Calculated properties

Within r2SCAN-D4//ωB97X-D3(BJ), gaseous Re(SiClF2)Cl4 (remark: the singlet is spin-contaminated, so the true gap may be twice this; strong spin-orbit coupling is left out) is found to have a singlet–triplet splitting E(S) − E(T) of 28.6 kJ/mol. Within r2SCAN-D4//ωB97X-D3(BJ), gaseous Mo(SiCl3)I3 (remark: the singlet is spin-contaminated, so the true gap may be twice this) is found to have a singlet–triplet splitting E(S) − E(T) of 34.7 kJ/mol.